We ran DFT-HSE06 on Mg3Fe3(PO4)4 (No. 1) and found that its calculated band gap is 3.93 eV.
When TlCeF5 (No. 71) is calculated with DFT-r2SCAN, the calculated band gap is 1.86 eV.
We ran DFT-HSE06 on CsEuZnSe3 (No. 63) and found that its calculated band gap is 0.46 eV.
We ran r2SCAN+U on CrIrF6 (No. 148) and found that its calculated band gap is 1.95 eV.
We ran DFT-HSE06 on Li2TlAgCl6 (No. 146) and found that its calculated band gap is 2.26 eV.
When TiMnRuSb (F-43m) is calculated with DFT-HSE06, the calculated band gap is 1.17 eV.
We ran DFT-HSE06 on Pd5GaAs (No. 123) and found that its calculated band gap is 0.00 eV.
When C9H11BrN2O3 (P-1) is calculated with DFT-HSE06, the calculated band gap is 4.25 eV.